DFT results

Calculations on the reaction O-[C4H12NSi]* + Hf(OtBu)4 → O-Hf(OtBu)3* + [C4H12NSi]OtBu (Hf(OtBu)4 = tetrakis(tert-butoxo)hafnium) at a full inhibitor layer of bis(dimethylamino)dimethylsilane (bound by SiMe2(NMe2)2 + H* → SiC4H12N* + C2H7N; 2.1 per nm²), less one molecule per cell, on amorphous SiO2 with 4.1 OH per nm² (1.45 nm² cell) with ωB97M-V//r2SCAN+rVV10 (remark: not checked against measurements; from a constrained structure, not a true saddle; one patch of a glass that a learned potential made; the reference layer relaxed to a lower form; the slab has a lower form) yield an energy of the transition state with respect to the separated reactants of 0.52 eV.

With r2SCAN+rVV10, we obtain for the reaction Ru(EtCp)(dmpd) → C14H19Ru* + H* (by C-H scission; Ru(EtCp)(dmpd) = (2,4-dimethylpentadienyl)(ethylcyclopentadienyl)ruthenium) at a full inhibitor layer of butanethiol (bound by BuSH → C4H9S* + ½ H2; 5.7 per nm²) on Ru (0001), bare (1.57 nm² of surface per supercell) (remark: not checked against measurements; a surface atom is drawn up, over an unknown barrier; from a constrained structure, not a true saddle) an energy of the transition state with respect to the separated reactants of 4.76 eV, an energy barrier with respect to the adsorbed state of 5.30 eV and a ΔE_TS, inhibited minus uninhibited surface, each at its best site of 6.41 eV.

Calculations on the reaction AlMe3 → AlMe2* + Me* (AlMe3 = trimethylaluminium) at a full inhibitor layer of aniline (bound by aniline + OH* → C6H6N* + H2O; 4.5 per nm²) on amorphous Al2O3 surface with an OH density of 7.2 nm⁻² (1.11 nm² of surface per supercell) with HSE06-D3(BJ)//r2SCAN+rVV10 (remark: not checked against measurements; from a constrained structure, not a true saddle; one patch of a glass that a learned potential made; the slab has a lower form) yield an energy of the transition state with respect to the separated reactants of 1.45 eV, an energy barrier with respect to the adsorbed state of 1.96 eV and a ΔE_TS, inhibited minus uninhibited surface, each at its best site of 2.78 eV.

With HSE06-D3(BJ)//r2SCAN+rVV10, we obtain for the reaction N-H* + Ru(dmpd)2 → N-Ru(dmpd)* + Hdmpd (Ru(dmpd)2 = bis(2,4-dimethylpentadienyl)ruthenium) at a full inhibitor layer of acetic acid (bound by AcOH + NH2* → C2H3O2* + NH3; 4.3 per nm²), less one molecule per cell, on a-Si3N4 with 4.3 NH2/nm² and 4.3 NH/nm² (1.16 nm² of surface per supercell) (remark: not checked against measurements; a spectator ligand has slipped on or left its metal; its edge-sharing tetrahedra may be unusually reactive; one patch of a glass that a learned potential made; the slab has a lower form) an energy of the transition state with respect to the separated reactants of 2.43 eV, an energy barrier with respect to the adsorbed state of 3.30 eV, a ΔE_TS, inhibited minus uninhibited surface, each at its best site of 2.16 eV and a reaction energy to the adsorbed products, relative to the separated reactants of 1.35 eV.

With rev-vdW-DF2//r2SCAN+rVV10, we obtain for the reaction Hf(NEtMe)4 → HfC12H32N4(H)* (in which the surface's O-H bond parts, with what it took from the surface in brackets; Hf(NEtMe)4 = tetrakis(ethylmethylamido)hafnium) at a full inhibitor layer of butylphosphonic acid (bound by BuPO3H2 + OH* → PC4H10O3* + H2O; 3.3 per nm²), less one molecule per cell, on amorphous HfO2 surface with an OH density of 6.7 nm⁻² (1.19 nm² of surface per supercell) (remark: not checked against measurements; from a constrained structure, not a true saddle; one patch of a glass that a learned potential made) an energy of the transition state with respect to the separated reactants of -1.14 eV and a ΔE_TS, inhibited minus uninhibited surface, each at its best site of 0.08 eV.

With optB88-vdW//r2SCAN+rVV10, we obtain for the reaction Mo(CO)6 → Mo(CO)5* + CO* at a full inhibitor layer of 1-hexyne (bound by BuCCH → C6H9* + ½ H2; 5.4 per nm²), less one molecule per cell, on W (110), bare (1.48 nm² of surface per supercell) (remark: not checked against measurements; a structure isn't fully relaxed; other bonds change too; the top may be a constrained point on the way into the layer; the true top may be higher) an energy of the transition state with respect to the separated reactants of 1.78 eV and a ΔE_TS, inhibited minus uninhibited surface, each at its best site of 6.28 eV.